H2* + Cl* → HCl* + H* on Ir(111) predosed to 7.8 Cl per nm², 1.03 nm² surface supercell by rev-vdW-DF2 (remark: not checked against measurements; the search may have missed a lower arrangement of the layer) -> reaction energy (each species adsorbed separately) -0.13 eV